Calculated properties

| Formula | System | Functional | Transition-state C–H bond length for the bond being broken [angstrom] | ν_imag of the transition state (magnitude, slab frozen) [cm-1] | net Bader charge of the adsorbate at the transition state [e] | Zero-point vibrational energy correction to the forward reaction barrier [eV] |
|---|---|---|---|---|---|---|
| CH3CH(CH3)OH* → CH3CH(CH2)OH* + H* on Rh(111) precovered with 6.0 Cl/nm² | 1.01 nm² cell | rev-vdW-DF2 | 1.56 | 679 | 0.07 | -0.16 |